monoclinic ordered Ga0.8Al0.2As (Cm), +2% uniaxial strain along [010], other dimensions held / DFT (PBE) / mean nearest-neighbour (NN) spacing: 2.501 angstrom / shortest Al–X distance (X in the first shell): 2.491 angstrom / distance from aluminum to the furthest atom in its first coordination sphere: 2.509 angstrom